Computed values

Si<sub>0.5</sub>Ge<sub>0.5</sub>(100)-(2×1) with one H on each dimer atom, then H replaced by Cl at 3.3 per nm², recoil ejection of SiCl from the surface, outward-normal kick to the whole SiCl group, 2 Si-Si and 1 Si-Ge bonds to the surface, Si 2.00 Å below the highest atom, 1.22 nm² cell, 0 K, one trajectory, 9.558 eV recoil by r²SCAN molecular dynamics => upward displacement of the SiCl after 108.08 fs 3.51 Å, upward displacement of the SiCl after 134.48 fs 4.02 Å